Simulation summary

DD-PBE0 predicts that O_i in a-InGaZnO4 (quench rate 3 K/ps) (at a site where it rests at charge 0 as a peroxide ion, with O bonded to Zn at 1.97 Å, Ga at 2.11 Å, In at 2.29 Å, and O bonded to Zn at 2.08 Å, Zn at 2.14 Å) (remark: a learned potential made the glass; not checked against measurements, and a related check on crystals missed; a single hole may be bound too weakly; one site in one model; includes a lasting rearrangement of the glass) has a correlation energy U of -0.45 eV.